Computed values

α-cristobalite SiO2(101) surface with 4.9 single silanol groups per nm², C atom (in CH3Cl2HfO; bonded to 3 H and O) of the adsorbed product of the step O-HfCl3* + MeOH → O-HfCl2(OMe)* + HCl (earlier: HfCl4 binds at O-H and loses Cl as HCl), coverage 0.61 per nm² | PBEsol ΔSCF on r2SCAN+rVV10 geometries (remark: not checked against measurements; the product may have lower forms) | C 1s core-level shift (CLS) with respect to carbon bonded to 3 H and one O in the free methanol molecule -0.57 eV